Simulation summary

crystal & space group & case & theory & result \\
\hline
CdTe (cadmium telluride) & - & substitutional In on the Cd site next to substitutional P on the Te site & HSE06 & binding energy (In$_{\mathrm{Cd}}^{+}$ + P$_{\mathrm{Te}}^{-}$ -> (In$_{\mathrm{Cd}}$-P$_{\mathrm{Te}}$)$^{0}$, positive if bound) 0.58 eV \\
intermetallic TiFeRhAl & F$\bar{4}$3m, no. 216 & (100) facet, top layer FeRh, then TiAl & r2SCAN & work function 3.96 eV \\